{"formula": "Ag6SiMoO8", "sg": "R3", "case": "+1.5% biaxial strain in the (10-10) plane", "xc": "DFT-PBE", "mean electron effective mass [m_e]": 0.57}
{"formula": "tetragonal InScN2", "sg": "P4/mmm", "xc": "LAK", "mean electron effective mass [m_e]": 0.15}
{"formula": "monoclinic Ti2Sc2O7", "sg": "C2/m", "xc": "DFT-r2SCAN", "remark": "doubtful", "mean electron effective mass [m_e]": 3.09}
{"formula": "orthorhombic Nb3TaN4", "sg": "Pmm2", "xc": "DFT-PBE", "mean electron effective mass [m_e]": 0.49}
{"formula": "orthorhombic HgCs2S2", "sg": "Pbam", "xc": "DFT-PBE", "mean electron effective mass [m_e]": 0.53}
{"formula": "CsPbIF2", "sg": "P4/mmm", "xc": "DFT-r2SCAN", "mean electron effective mass [m_e]": 0.24}
{"formula": "rhombohedral NbTaAg2O6", "sg": "R-3", "xc": "DFT-PBE", "mean electron effective mass [m_e]": 0.46}
{"formula": "wurtzite ZnO", "sg": "P63mc", "case": "-2% uniaxial strain along [1-100]", "xc": "r2SCAN+D3(BJ)-ATM", "mean electron effective mass [m_e]": 0.19, "measured": "unstrained ZnO (wurtzite, P63mc): electron mass = 0.24 m_e"}
{"formula": "2H-plumbous iodide", "case": "biaxial ε∥ = -2.4%, (0001) plane", "xc": "DFT (LDA)", "mean electron effective mass [m_e]": 0.27}
{"formula": "TiO2(B)", "sg": "C2/m", "case": "+1.2% biaxial strain in the (010) plane", "xc": "GFN1-xTB (tight binding)", "remark": "doubtful", "mean electron effective mass [m_e]": 2.51, "measured": "unstrained TiO2 (anatase, I41/amd): electron mass = 1 m_e (smallest effective mass, slightly oxygen-deficient)"}
{"formula": "rhombohedral BiFeSc2O6", "sg": "R3", "xc": "DFT-PBEsol", "remark": "doubtful", "mean electron effective mass [m_e]": 3.76}
{"formula": "ScGeBiSe4", "case": "sheet", "xc": "DFT-r2SCAN", "mean electron effective mass [m_e]": 0.37}